Computed values

[transition-state theory on optB88-vdW//r2SCAN+rVV10 (no better than guessing on published processes)] bare Ru(0001) surface relative to amorphous SiO2 with 4.1 OH nm⁻², initial uptake of bis(acetylacetonato)dicarbonylruthenium after the inhibitor (dimethylamino)trimethylsilane (100 Pa; a layer with a one-molecule gap in each cell wherever it stays), precursor at 10 Pa (remark: r2SCAN+rVV10 missed its lab check on sticking probabilities; first steps on ideal surfaces, not a film's selectivity; one patch of a glass that a learned potential made; the slab has a lower form; this approach missed its lab check on selectivity; uptake on Ru(0001) may be too high; uptake on SiO2 is rough): log10 of the ratio of the uptake rate on Ru(0001) to that on SiO2 at 150 °C = 14.5, log10 of the ratio of the uptake rate on Ru(0001) to that on SiO2 at 250 °C = 13.2